Calculated properties

Cu3In2Ge in P6/mmm, #191; PBEsol; DOS within ~0.2 eV of EF 0.371 states/eV per atom
Mg4IrAuSn2 in P-6m2, #187; HISS; DOS within ~0.2 eV of EF 0.184 states/eV per atom
SnSTe in C2/m, #12, +1.6% biaxial strain in (100), no Poisson relaxation; r2SCAN+rVV10; DOS within ~0.2 eV of EF 0.152 states/eV per atom; E(ε) − E(0) 5.143 meV per atom; mean in-plane normal stress in the tension-positive convention 1.741 GPa
WSi in P213; PBEsol; DOS within ~0.2 eV of EF 0.579 states/eV per atom
Ti3W2 in R-3m, #166; r2SCAN; DOS within ~0.2 eV of EF 1.077 states/eV per atom
Cu7Ge in Fm-3m, #225; vdW-DF (remark: doubtful: the k-mesh, or the interpolation on it, may be too coarse); DOS within ~0.2 eV of EF 0.267 states/eV per atom
ReCrB2 in Amm2, #38; AM05; DOS within ~0.2 eV of EF 0.601 states/eV per atom; ⟨vF⟩ 4.323 10⁵ m/s
TiAl3-type Pd3In in I4/mmm, #139, +1.5% uniaxial strain parallel to [110]; LAK; DOS within ~0.2 eV of EF 0.332 states/eV per atom; ⟨vF⟩ 7.857 10⁵ m/s
dimolybdenum carbide (Mo2C) in P-3m1, #164; BEEF-vdW; DOS within ~0.2 eV of EF 0.505 states/eV per atom; ⟨vF⟩ 6.039 10⁵ m/s
Sn2Si3C4Ge in R3m, #160, at p = 6 GPa; optB88-vdW; DOS within ~0.2 eV of EF 0.123 states/eV per atom
CaPd2Sb in R-3m, #166, lattice parameters set to SrPd2Sb values; LDA+SOC; DOS within ~0.2 eV of EF 0.446 states/eV per atom; ⟨vF⟩ 6.133 10⁵ m/s
AgCu2Al4 in I4/mmm, #139; LDA; DOS within ~0.2 eV of EF 0.302 states/eV per atom
CoCu4In in F-43m, #216; GAM (remark: not the ground state); DOS within ~0.2 eV of EF 1.131 states/eV per atom; spin polarisation of the electronic states near the Fermi level -62.93 %; highest spin magnetic moment among all atomic sites 1.800 Bohr magnetons
Ba2IrO4 in I4/mmm, +1.2% shear strain between [100] and [001]; r2SCAN; DOS within ~0.2 eV of EF 0.504 states/eV per atom; E(ε) − E(0) 0.299 meV per atom; shear stress τ 0.522 GPa
Mo2CuAl in P4/mmm, #123; HSE06; DOS within ~0.2 eV of EF 0.346 states/eV per atom; ⟨vF⟩ 7.501 10⁵ m/s
PdAl in P213; TM; DOS within ~0.2 eV of EF 0.268 states/eV per atom